When an In atom (bonded to 4 O; 3.92 Å from the defect) at interstitial H (charge +1; as a hydroxyl; nearest metals Zn at 2.5 Å, In at 2.6 Å, In at 2.7 Å, Zn at 2.9 Å and In at 3.1 Å) in amorphous In-Ga-Zn oxide (In:Ga:Zn = 2:1:2) is calculated with r2SCAN (remark: not checked against measurements; a learned potential made the glass; without the cell's charged background, about 0.2 eV higher per unit of positive charge; with the core hole its sign may differ), the initial-state In 1s core-level shift (CLS) from the mean In binding energy in the defect-free film is 0.08 eV and the initial-state ΔBE(In 1s) vs. the same atom without the defect is -0.08 eV. We ran HSE06 on r²SCAN+rVV10 geometries on wurtzite Al0.75Sc0.25N with Ca on 4.17% of the cation sites and Si on 4.17% of the cation sites (stress-free, one quasi-random Al32Sc12Si2Ca2N48 cell) (remark: this method missed its lab check) and found that its theoretical bandgap (counting any defect levels) is 4.22 eV. When an O atom (of a hydroxyl; neighbours Ga at 1.96 Å (which has 5 O), In at 2.23 Å (6 O); H at 0.971 Å; 0.97 Å from the defect) at interstitial H (charge +1; as a hydroxyl; nearest metals Ga at 2.5 Å, Ga at 2.7 Å, Ga at 2.7 Å, In at 2.7 Å and Ga at 3.3 Å) in In-Ga-O in the amorphous phase (In:Ga at. ratio 1:2) is calculated with HSE06 on r²SCAN geometries (remark: such values missed their lab check; a learned potential made the glass; the sign means little, as η is near 1), the NQCC C_Q for ¹⁷O is -6.92 MHz and the asymmetry parameter η of the electric field gradient tensor is 1. When a free-standing (0001) film of hexagonal La2O3, space group P-3m1, 4 cation layers thick (Miller indices referred to a 3.9 × 3.9 × 6.1 Å cell, 2×2 surface cell, 1 H2O adsorbed per 53 Å² cell on each surface) is calculated with r²SCAN on r²SCAN+rVV10 geometries (remark: the same calculation in r2SCAN+rVV10 missed its lab check; it may have no barrier to the lower form; only metastable), the γ_surf (mean of both faces, relative to the crystal and free H2O at 0 K) is 0.53 J/m² and the E_ads per H2O on the clean slab (negative if exothermic) is -0.878 eV. When *Mo(CH2CHCHCH2)3 → *Mo(CH2CHCHCH2)2(CH2CHCHCH) + *H on Mo(110) predosed with hydrogen to 11.4 atoms nm⁻² (simulation cell of 1.75 nm² in the surface plane) is calculated with RPBE//rev-vdW-DF2 (remark: the barrier may be far too high, as the path may not begin at the reactant's lowest pose), the E_a,app (from the gas-phase reactant) is 1.27 eV. We ran ωB97M-V/SMD//B3LYP-D4 on the intermediate in the aqueous oxidation of the Si-H bond of SiH(GeH3)2-H (a cluster model of SiGe) by ClO⁻ (3 further explicit waters, etchant at 1 mol/L, multistep oxidation; at this point: adduct) and found that its Wiberg bond index of the Si–H bond to the leaving group is 0.91, its intrinsic atomic orbital (IAO) charge on the Si center is 0.53 e, its q_IAO(leaving H) is -0.16 e and its Si–O Wiberg index for the newly created bond is 0.34. When a free-standing (111) slab of polar orthorhombic (Pca21) Hf0.5Zr0.5O2 with 5 cation layers (P ∥ c, Hf/Zr layer-ordered, 1 extra O²⁻ on the +P face and 1 O²⁻ vacancy on the −P face per 45 Å²) is calculated with r²SCAN+rVV10 (remark: not checked against measurements), the polar displacement in the middle of the film as a fraction of the bulk value, along the bulk displacement direction is 184 %, the size of the in-plane polar shift between the cation and anion sublattices in the middle of the film is 0.427 Å and the polar cation shift u_⊥ w.r.t. anions (film center, toward the + face) is 0.317 Å. When RhH(acac)(SH) formation from Rh(acac) and H2S via gas-phase oxidative addition (acac: acetylacetonate) is calculated with PBE0-D3(BJ)//ωB97X-D3(BJ) (remark: the same calculation in ωB97M-V missed its lab check on transition metals' reaction enthalpies; a ground state's spin is unsure), the heat of reaction ΔH at 298 K is -152.9 kJ mol⁻¹. When adsorbed Si2H6 on tetragonal WSi2(112) (Si termination, 12.9 O/nm² preadsorbed) (simulation cell of 1.24 nm² in the surface plane) is calculated with rev-vdW-DF2 (remark: this method missed its lab check on clean surfaces; the surface itself rearranges; may include a further rebuilding of the surface; it binds differently on the clean surface), the change in adsorbate binding energy from the clean surface (positive = weakened, negative = strengthened) is -0.22 eV. When the reaction Zr(MeCp)* + H* → Zr* + MeCpH* on Si-terminated ZrSi2(021) (axes c < a < b) (MeCpH: 1-methylcyclopentadiene) is calculated with r²SCAN+rVV10//rev-vdW-DF2 (remark: this method puts whole depositions too far uphill), the reaction energy relative to isolated adsorbed species, without coadsorbate interactions is 2.02 eV. We ran RPBE//rev-vdW-DF2 on the reaction Al(N(CH3)2)3* → Al(N(CH3)2)2* + N(CH3)2* on Al-terminated RuAl(100) precovered with 14.9 Al per nm² (1.61 nm² cell) (remark: the layer is metastable) and found that its E_a,app (from the gas-phase reactant) is 0.06 eV and its TS energy shift, covered minus clean surface, gas-referenced is 0.57 eV. When rutile GeO2 (P42/mnm) with Si/(Si+Ge) = 2.08% (7.5×10²⁰ cm⁻³) (periodic array of neutral dopants, at the undoped r2SCAN lattice, site symmetry mmm) is calculated with r2SCAN (remark: not checked against measurements), the average first-shell distance around silicon is 1.810 Å, the distance from Si to its closest neighboring atom is 1.792 Å, the largest distance from Si to a nearest neighbor is 1.845 Å, the Si off-center displacement is 0.00 Å and the avg. NN bond length of the replaced host atom (undoped) is 1.888 Å. We ran PBEsol ΔSCF on r²SCAN+rVV10 geometries on a Si atom (in C3H9Si; bonded to 3 C, and to O of the surface) of reacted SiMe3Cl (split into C3H9Si (on O) and Cl (on Zr)) on fluorinated (001) surface of monoclinic ZrO2 with a bridging F coverage of 7.5 nm⁻² (surface concentration Γ = 0.93 nm⁻²) (remark: not checked against measurements; other products may be lower) and found that its Si 2p3/2 core-level shift with respect to Si bound to 3 C and Cl in gaseous trimethylchlorosilane is -0.72 eV. When the etch reaction LaCl3(s) + 2 Htfac(g) → LaCl(tfac)2(g) + 2 HCl(g) (tfac = trifluoroacetylacetonate) of bulk LaCl3 crystal in P63/m is calculated with RPBE//r²SCAN+rVV10 (remark: only r2SCAN+rVV10 has a lab check's verdict), the ΔE_overall per atom removed is 0.96 eV. We ran PBEsol on the band of the bend of OH bonded to Si (mixed with the Si-O stretch of OH bonded to Si; the higher in wavenumber of 2 such; one mode per cell) at the reacting site before the step O-HfCl3* + N2H4 → O-HfCl2(NHNH2)* + HCl (earlier: HfCl4 binds at O-H and loses Cl as HCl) on α-cristobalite SiO2(101) with 4.9 single silanols per nm² (1.6 nm² cell) (remark: such values missed their lab check in r2SCAN+rVV10) and found that its harmonic vibrational frequency is 906 cm-1. When a N–Ti defect pair (NO–TiMg) in B1 magnesium monoxide (charge +2, spin 1/2, about C2v symmetry, nucleus: O with 6 Mg at 2.05 to 2.11 Å, 3.05 Å from the atom with the most spin, mean of 4 alike) is calculated with r²SCAN on HSE06 geometries, the nuclear quadrupole coupling constant of ¹⁷O is 0.19 MHz and the Voronoi spin population of the atom is 0.008 electrons. We ran r²SCAN+rVV10 on rescaled PBEsol geometries on the (210) surface plane of elemental rhodium in Fm-3m, #225 (stepped surface with (110) terraces, unreconstructed) (remark: not checked against measurements; run without spin, though a magnetic state lies lower) and found that its vacuum work function is 4.66 eV. In the lab, Rh (fcc, Fm-3m) shows a work function of 4.8 eV (photoelectric). We ran PBEsol ΔSCF on r²SCAN+rVV10 geometries on an O atom (bonded to C and Si, and to Hf of the surface; one of 2 alike) of intact adsorbed Si(OEt)4 on monoclinic HfO2(-111) fluorinated to 18.3 F atoms/nm² (surface concentration Γ = 0.76 nm⁻²) (remark: not checked against measurements; the surface is metastable, as it has a lower form; a bond of the surface opens) and found that its O 1s binding energy shift vs. O bound to C and Si in gaseous Si(OEt)4 is 2.31 eV. When a Be–vacancy defect pair (BeAl–VAl) in 2H-aluminium nitride (charge -1, spin 3/2, about Cs symmetry, nucleus: Al with 4 N at 1.87 to 1.89 Å, 5.02 Å from the atom with the most spin) is calculated with PBEsol on HSE06 geometries (remark: a state with opposed spins is lower; the ground state is unsure; the sign means little, as η is near 1), the ²⁷Al nuclear quadrupole coupling constant (NQCC) is -2.91 MHz. We ran r2SCAN on interstitial O at the Σ5 (310)[001] symmetric tilt grain boundary in rock-salt TiN (most stable solute configuration, Γ = 1/0.57 atoms/nm²) and found that its d_min(O-Ti) at the O solute is 1.88 Å, its d_min(O-N) at the O solute is 2.22 Å, its net Bader charge of the O solute is -1.25 e and its Voronoi volume of the O solute is 9.8 Å3. When rock salt ZnO with Na on 4.17% of the cation sites and compensating vacancies on 2.08% of the O sites (stress-free, one quasi-random Zn46Na2O47 cell) is calculated with HSE06 on r²SCAN+rVV10 geometries (remark: not checked against measurements), the valence band edge relative to the wurtzite VBM, with levels aligned at the anions is 0.06 eV and the lowest unoccupied level relative to that of the wurtzite phase, aligned at the anions is 0.02 eV. When a Ga atom (bonded to 5 O at 1.84 to 2.24 Å) in amorphous In-Ga oxide (In:Ga = 1:1) (defect-free, quenched sample 5) is calculated with LAK on r²SCAN geometries (remark: such values missed their lab check; a learned potential made the glass), the C_Q(⁷¹Ga) is -16.8 MHz. We ran HISS + transition-state theory with a kT/h prefactor on V_O defect in the interface region of a-La2O3 on a-SiO2 (1.2 Å into the amorphous SiO2 from interface 1, total charge 0, reaction: Si-Si + H2O → Si-OH + H-Si) (remark: one path at one site in one model; a route with other bond changes is lower; the reactants have a lower arrangement; not checked against measurements) and found that its order of magnitude, log10(k/s⁻¹), of the forward rate with zero-point vibrational energy correction at 125 °C is -8.1 and its order of magnitude, log10(k/s⁻¹), of the forward rate with zero-point vibrational energy correction at 400 °C is 0.7. We ran ωB97M-V//r²SCAN+rVV10 on the etch step (*N)2(*NH)SiF + HCl(g) → (*N)(*NH)SiClF + *NH (HCl breaking the Si-N back bond (to *N)) on Si3N4(0001) (β phase) covered by NH2 at 6.0 per nm² and NH at 6.0 per nm² (lateral cell area of 1.50 nm²) (remark: not checked against measurements; a proton is already shared or passed in the adsorbed state) and found that its energy of adsorption before the reaction step (negative if bound) is -1.00 eV. We ran r²SCAN+rVV10 on a wurtzite Al0.67Sc0.33N(0001) thin-film capacitor with its top and bottom Mo(110) electrodes shorted together (8 cation planes thick, ordered alloy with zigzag chains of the rarer cation, bcc Mo strained to fit the film, abrupt single-domain model, with Nb in place of the metal of the electrode's first plane at its top interface) (remark: not checked against measurements; such voltages were far off in lab checks, mostly with the wrong sign) and found that its built-in bias from the top-minus-bottom electron barrier difference at zero electric displacement is -0.22 V. We ran r2SCAN on an O atom (bonded to 3 Ga and 1 Zn; to 2 Ga and 1 Zn without the defect; 2.67 Å from the defect) at an O vacancy with one H 2.2 Å away (charge -1; as H on metal; the missing O was bonded to 2 Ga and 1 Zn; the metals nearest to the vacant site are Ga at 1.2 Å, Zn at 1.9 Å, Ga at 2.4 Å, Ga at 2.7 Å and Zn at 3.1 Å) in Ga-Zn-O in the amorphous phase (Ga:Zn at. ratio 2:1) (remark: such values missed their lab check; a learned potential made the glass; metals trap two of the electrons) and found that its NQCC C_Q for ¹⁷O is 2.36 MHz and its asymmetry parameter η of the electric field gradient tensor is 0.62. When aqueous peracetic acid–HF oxidation of the Ge–H bond of GeH(SiH3)2–H as a molecular model of SiGe (1 mol dm⁻³ preassociated etchant, 3 further water molecules treated explicitly, oxidation in one elementary step) is calculated with r²SCAN-D4/SMD//B3LYP-D4 (remark: this method missed its lab check; B3LYP-D4 and ωB97M-V disagree, so the saddle may be misplaced; ωB97M-V's barriers for Ge and SiGe are far above those from measured etch rates), the Gibbs free energy barrier at 25 °C (largest rise from the reactants or any preceding minimum) is 66.2 kJ mol⁻¹ and the log₁₀(k_TST/s⁻¹) per bond (25 °C, [preassociated etchant] = 1 M) is 1.2. We ran r2SCAN on an In atom (bonded to 5 O; to 6 O without the defect; 3.55 Å from the defect) at interstitial H (charge -1; as a hydroxyl; nearest metals Zn at 2.5 Å, In at 2.7 Å, Zn at 2.7 Å, Zn at 2.8 Å and In at 3.1 Å) in amorphous In-Ga-Zn oxide (In:Ga:Zn = 2:1:3) (remark: not checked against measurements; a learned potential made the glass; metals trap two of the electrons, and in HSE06 such forms are almost never as stable as charge +1; includes a lasting rearrangement of the glass; without the cell's charged background, about 0.2 eV higher per unit of positive charge; with the core hole its sign may differ) and found that its initial-state In 1s core-level shift (CLS) from the mean In binding energy in the defect-free film is 0.09 eV and its initial-state ΔBE(In 1s) vs. the same atom without the defect is -0.08 eV. When zirconium atoms randomly occupying titanium lattice sites in titanium disilicide in Fddd, #70 (defect-to-lattice-site ratio 11.9:100, corresponding to 36% of the titanium positions) is calculated with PBEsol, the r.m.s. atomic displacement √⟨u²⟩ relative to the lattice sites is 0.06 Å and the ε₁,max over all cells, relative to the perfect crystal at equal volume, ±2 points is 0.3 %. When a Zn atom (bonded to 4 O; 2.53 Å from the defect) at interstitial H (charge -1; as a hydroxyl; nearest metals Zn at 2.5 Å, Zn at 2.5 Å, Zn at 3.3 Å, Zn at 3.4 Å and Zn at 3.6 Å) in Ga-Zn-O in the amorphous phase (Ga:Zn at. ratio 1:5) is calculated with r2SCAN (remark: not checked against measurements; a learned potential made the glass; it may ionize in a larger cell; metals trap two of the electrons, and in HSE06 such forms are almost never as stable as charge +1; without the cell's charged background, about 0.2 eV higher per unit of positive charge; with the core hole its sign may differ), the initial-state Zn 1s core-level shift (CLS) from the mean Zn binding energy in the defect-free film is -0.24 eV and the initial-state ΔBE(Zn 1s) vs. the same atom without the defect is 0.21 eV. We ran r²SCAN+rVV10//rev-vdW-DF2 on the reaction Ni(iPr-amd)2* + H* → Ni(iPr-amd)* + HiPr-amd* on Al-terminated NiAl(100) (HiPr-amd: N,N'-diisopropylacetamidine, iPr-amd: N,N'-diisopropylacetamidinate) (remark: the same calculation in rev-vdW-DF2 missed its lab check; an adsorbed state has a lower form, perhaps behind a barrier; the path may rise further; a lower minimum lies just before the saddle; only an estimate, as no saddle converged; the top lies below the separated reactants or products) and found that its reaction barrier referenced to the separately adsorbed reactants is -0.99 eV. We ran CCSD(T)//ωB97X-D3(BJ) on the gas-phase protolysis RuF5 + HI → RuF4I + HF (remark: the same calculation in ωB97M-V missed its lab check on activation energies; its basis overbinds saddles with such heavy atoms, so the barrier is probably too low) and found that its ΔH_act at 298 K (quartet PES, separated reactants as zero) is -62.1 kJ mol⁻¹.